DFT results

Formula & Symmetry & System & Theory & Result \\
\hline
Ga3AlN3Sb & P3m1 & - & PET-OMAD-S (machine-learned potential) & volume 14.5 Å³ per atom \\
CuPt-ordered GaP0.5As0.5 & - & - & GFN1-xTB (tight binding) & volume 23.2 Å³ per atom \\
NbO2 & I41/amd & -1.5% uniaxial strain along [001] & PBEsol & near-Fermi-level density of states (DOS, window half-width ≈ 0.2 eV) 0.243 states/eV per atom; E_strain 2.619 meV atom⁻¹; uniaxial normal stress (compression negative) -4.381 GPa \\
ordered Al0.25In0.75As & P-43m & - & vdW-DF-C09 & volume 27.3 Å³ per atom \\
AlScLaN3 & I4mm & - & PBE & E_f -1.15 eV per atom \\
Nb2HfCN2 & Imm2 & -1.2% uniaxial strain along [010] & PBE & near-Fermi-level density of states (DOS, window half-width ≈ 0.2 eV) 0.297 states/eV per atom \\
GaBP2 & Ima2 & - & PBEsol & harmonic mean of the directional hole effective masses 0.267 m₀; G_Hill 79.79 GPa; E_Hill 193.9 GPa \\
TiNbVN3 & C2/c & - & PBE & volume 9.8 Å³ per atom \\
Al2BN3 & P3m1 & - & r2SCAN & lattice parameter a 2.950 Å; lattice constant c 14.29 Å; crystallographic density Dx 3.293 g/cm³; mean distance to the closest neighbouring atom 1.719 Å; shortest N–neighbor distance in the first coordination shell 1.516 Å; longest N bond length in the first coordination shell 1.891 Å \\
Ti2MnO4 & Imm2 & - & PBE & net spin moment 0.11 μ_B/atom \\
TlGdO2 & Pnma & - & PBE+U & E_f -2.50 eV per atom \\
cubic CsMnF3 & Pm-3m & - & CHGNet 0.3.0 (machine-learned potential) & volume 16.8 Å³ per atom \\